First-principles data

When trigonal K₂Sb₂HfS₆ in P3̄ is calculated with PBEsol, the average volume per atom is 26.3 Å^3/atom.